DFT results

Ca3Mg2Au3 (space group P63/mcm) / r2SCAN / Ca 3d contribution to N(EF) in states per eV per Ca atom: 0.59 / Au 5d contribution to N(EF) in states per eV per Au atom: 0.042
Y3PdAu2In3 (space group P-62m) / r2SCAN / EFG Vzz (In): -3.21 ×10²¹ V/m² / asymmetry parameter of the electric field gradient at In: 0.25 / In quadrupolar coupling constant CQ (absolute value): 59.8 MHz / maximum indium nuclear quadrupole resonance (NQR) frequency: 9.92 MHz
CaLa₅Ga₆ (space group Cmmm) / r2SCAN / formation energy: -0.6 eV per atom
fergusonite lanthanum orthoniobate / r2SCAN / elastic stiffness constant C44: 49.8 GPa / elastic stiffness constant C55: 46.6 GPa / elastic stiffness constant C66: 31.8 GPa / elastic stiffness constant C15: 45.5 GPa / elastic stiffness constant C25: 10.4 GPa / elastic stiffness constant C35: -16.8 GPa
Sr₂Ca₃Mg (space group Cmmm) / r2SCAN / rigidity modulus: 8.4 GPa / tensile modulus: 21.6 GPa / Poisson's coefficient ν: 0.28 / crystal density: 2.04 g/cc / bulk modulus of elasticity: 16.4 GPa / A^U: 2.7
La₅Ni₂Cu₅ (space group C2/m) / r2SCAN / atomic volume: 22 Å³/atom
Mg₂ZnIn (space group I4/mmm) / r2SCAN / atomic volume: 20 Å³/atom
La₄SnTe₂S (space group Imma) / r2SCAN+rVV10 / unscreened Drude plasma energy: 2.90 eV / lowest unscreened intraband plasma energy over electric-field directions: 2.73 eV / energy of the lowest plasmon mode: 13.26 eV / percentage of solar radiation absorbed by an opaque slab: 63 % / visible light transmittance of a 10 nm film: 48 % / hyperbolic window width: 0.00 eV
Ti₅CSb₃ (space group P6₃/mcm) / r2SCAN / atomic volume: 17 Å³/atom
Cd₅(BO₃)₃F (space group Cm) / GW (G₀W₀@r2SCAN) / calculated minimum direct band gap: 4.10 eV / quasi-particle pole strength at the valence band top: 0.78 / renormalisation factor Z at the conduction-band minimum: 0.85 / calculated Eg^SOC: 4.00 eV / calculated minimum vertical band gap in the presence of SOC: 4.09 eV
V3Mo3Ru (space group P21/m) / r2SCAN / 400–700 nm absorption cross section per volume of a sphere in water in the small-particle limit: 8.8 μm²/μm³ / 700–1350 nm absorption cross section per volume of a sphere in water in the small-particle limit: 3.3 μm²/μm³
Ca₄GeN₄ (space group P2₁/c) / HSE06 / calculated band gap: 2.5 eV